Calculated properties

crystal & symmetry & functional & result \\
\hline
filled skutterudite EuRu$_4$Sb$_{12}$ & - & r²SCAN & N(E$_F$) with SOC 0.58 per eV per atom \\
ZrBi & P4/nmm, tetragonal & r2SCAN+rVV10 & N(E$_F$) with SOC 0.59 per eV per atom \\
CaSb & P6$_3$/mmc, hexagonal & r2SCAN+rVV10 & N(E$_F$) with SOC 0.30 per eV per atom \\
ScAuGa$_5$ & P4/mmm, tetragonal & r²SCAN & N(E$_F$) with SOC 0.34 per eV per atom \\
NiVTe & P-3m1 & r2SCAN+rVV10 & N(E$_F$) with SOC 0.74 per eV per atom \\
SrNiAuP & P4/nmm, tetragonal & r²SCAN & N(E$_F$) with SOC 0.50 per eV per atom \\
Y$_2$Rh$_3$Pt & R$\bar{3}$m, rhombohedral & r²SCAN & N(E$_F$) with SOC 0.63 per eV per atom; cohesive energy E$_c$ including the spin-orbit interaction 5.73 eV atom⁻¹ \\
Fe$_3$Rh$_2$Ir$_6$ & P$\bar{1}$, triclinic & r²SCAN & N(E$_F$) with SOC 0.79 per eV per atom; cohesive energy E$_c$ including the spin-orbit interaction 5.79 eV atom⁻¹ \\
VRh2Ir & Ama2 & r²SCAN & N(E$_F$) with SOC 0.49 per eV per atom; cohesive energy E$_c$ including the spin-orbit interaction 5.86 eV atom⁻¹ \\
HfSnBi & P4/nmm, tetragonal & r2SCAN+rVV10 & N(E$_F$) with SOC 0.30 per eV per atom \\
PuRuSi & Pnma, orthorhombic & r²SCAN & N(E$_F$) with SOC 0.64 per eV per atom \\
Sc$_2$W$_2$C$_3$ & C2/m, monoclinic & r²SCAN & N(E$_F$) with SOC 0.28 per eV per atom; cohesive energy E$_c$ including the spin-orbit interaction 7.08 eV atom⁻¹ \\
CaPt$_3$Si & I4mm, tetragonal & r²SCAN & N(E$_F$) with SOC 0.22 per eV per atom; cohesive energy E$_c$ including the spin-orbit interaction 5.41 eV atom⁻¹ \\
SrIr6Si4 & P-6m2 & r²SCAN & N(E$_F$) with SOC 0.31 per eV per atom \\
Rb$_2$PdSnBr$_6$ & Fm$\bar{3}$m, cubic & r2SCAN+rVV10 & N(E$_F$) with SOC 0.19 per eV per atom \\
RbScAu$_2$Sb$_2$ & P$\bar{3}$m1, trigonal & r2SCAN+rVV10 & N(E$_F$) with SOC 0.25 per eV per atom \\
Nb5VIr2 & P-4m2 & r²SCAN & N(E$_F$) with SOC 0.57 per eV per atom; cohesive energy E$_c$ including the spin-orbit interaction 6.62 eV atom⁻¹ \\
NiRh$_2$Ir & I4/mmm, tetragonal & r²SCAN & N(E$_F$) with SOC 1.10 per eV per atom; cohesive energy E$_c$ including the spin-orbit interaction 5.38 eV atom⁻¹ \\
Mg$_3$MnAu$_4$ & P4/mmm, tetragonal & r²SCAN & N(E$_F$) with SOC 0.31 per eV per atom \\
CrAu$_4$ & I4/m, tetragonal & r²SCAN & N(E$_F$) with SOC 0.27 per eV per atom \\
FePd2Au3 & P-1 & r²SCAN & N(E$_F$) with SOC 0.46 per eV per atom \\
Sr$_2$Pd$_2$Sb & C2/c, monoclinic & r2SCAN+rVV10 & N(E$_F$) with SOC 0.40 per eV per atom \\
HfNiCuIn & P$\bar{3}$m1, trigonal & r²SCAN & N(E$_F$) with SOC 0.51 per eV per atom \\
Ag$_5$InSn$_2$ & I4/mmm, tetragonal & r²SCAN & N(E$_F$) with SOC 0.31 per eV per atom \\